InAlS3 (R3c) | PBEsol | mean atomic volume: 19.3 Å^3/atom
(11-20) Cd2SSe surface (P3m1), 8.4 Å film | optB86b-vdW | E_vac − E_VBM: 6.09 eV
Al2Cu, (100)-oriented slab, about 13 Å thick, with Ru for the outermost Cu | PBE | WF: 4.45 eV
MgGeAs2 (I-42d), (110) surface, 4.2 Å film | LDA | γ_surf: 0.67 J m⁻²
GeBi2Te4 (R-3m), two-dimensional crystal, 2 layers | vdW-DF-cx | CBM depth below vacuum: 4.44 eV
RuCoPtNi (P4mm), (110) surface, 5.6 Å film | PBEsol | density of states within about 0.2 eV of the Fermi energy: 1.473 states/eV per atom | spin polarisation near the Fermi level: -11.79 % | maximum site-projected spin moment: 1.477 μB
3C-SiC (F-43m), (110) surface, 14.0 Å film, hydrogen-capped | PBE | E_vac − E_VBM: 5.06 eV
GeSiN2O (Cm), Cl atom occupying an O lattice site (Cl_O) (next to 2 Ge), 1 in 6 | WC (remark: doubtful) | total spin magnetic moment of the cell: 0.184 μB | maximum site-projected spin moment: 0.036 μB
HfZrTi2N4 (C2/m), neutral N vacancy (next to 2 Hf, 3 Ti and 1 Zr), 32-atom cell, from the pure elements | r²SCAN (remark: doubtful) | formation enthalpy: 3.30 eV
B2 LuAu (Pm-3m) | PBE | cell parameter a: 3.538 Å; vs experiment: a = 3.495 Å (CsCl type, 298 K)
GaAl2As2Sb (Cm) | PBE | B0: 59 GPa
Li2LuCl5 (I4/m), (100) surface, 12.1 Å film | LDA | CBM depth below vacuum: 4.25 eV
(010) TaNbP2 surface (Imm2), 6.6 Å film | HSE06 (remark: doubtful: the k-mesh, or the interpolation on it, may be too coarse) | WF: 4.95 eV
CoCu (P-6m2) | PBE | computed band gap: 0.00 eV
HgZnSTe (Cm) | PET-MAD-S 1.6 (machine-learned potential) | mean atomic volume: 27.0 Å^3/atom
Li2TaNbO6 (R3), Zn atom occupying a Li lattice site (Zn_Li) (site 1 of 2), 1 in 8 | r²SCAN (remark: doubtful) | total spin magnetic moment of the cell: 0.000 μB | maximum site-projected spin moment: 0.000 μB
GaAlNP (R3m), neutral Ga-on-P antisite (Ga_P), 28-atom cell, from the pure elements | PBE | formation enthalpy: 2.81 eV
NbMoS2Se2 (P-6m2), In atom occupying a Nb lattice site (In_Nb), 1 in 4 | MACE-MPA-0 (machine-learned potential) (remark: doubtful: it includes the strain energy of another functional's geometry) | substitutional energy: 3.61 eV
Si2CGe (Pmn2_1), B atom occupying a C lattice site (B_C), 25% B | PBE | cell parameter a: 3.384 Å | cell parameter along the b axis: 7.228 Å | cell parameter along the c axis: 5.063 Å | average of the 4 shortest interatomic distances from the doping site: 2.004 Å | atomic volume change ΔΩ/Ω0: 1.799 %
(110) zinc-blende MgSe surface (F-43m), 6.3 Å film | PBEsol | γ_surf: 0.53 J m⁻²
Bi5SbSeTe8, neutral Bi-on-Te antisite (Bi_Te) (site 2 of 8) in a sheet, 30-atom cell | r²SCAN+D4 (remark: doubtful) | WF: 5.17 eV
ZrP2 (Pnma) | PBEsol | density of states within about 0.4 eV of the Fermi energy: 0.187 states/eV per atom
WMoS2O2, two-dimensional crystal | HSE06 | CBM depth below vacuum: 4.24 eV
Sn2GeZnO4 (Pm), two-dimensional crystal, 2 layers | optB88-vdW | electron effective mass: 0.91 mₑ